Simulation summary

r2SCAN run on Al8Cu2RhCo (P422, tetragonal) (remark: doubtful: it includes the strain energy of another functional's geometry) finished: energy of mixing ΔE_mix (reference states: RhCuAl4 and CoCuAl4, both in space group I422) = -1.277 meV atom⁻¹